Pb2Tl2Se3 (#12)
functional: r2SCAN+rVV10
volume: 30 Å³/atom

Sr4PtCu3 (Pmm2)
functional: r2SCAN meta-GGA
nearest neighbours (Cu–Cu): 2.48 Å
nearest neighbours (Pt–Cu): 2.59 Å
nearest neighbours (Sr–Cu): 3.11 Å
nearest neighbours (Sr–Pt): 3.14 Å

Ti6C3O2 (C2/m)
functional: r2SCAN meta-GGA
unscreened plasma energy of free electrons: 2.94 eV
least unscreened plasma energy over polarisations: 2.63 eV
lowest plasmon: 11.61 eV
plasmonic quality −ε1/ε2 at 633 nm: 0.22
sunlight absorbed by an opaque piece: 42 %
daylight through a 10 nm film: 33 %

In2Co2O7 (#141)
functional: r2SCAN+U
volume: 10 Å³/atom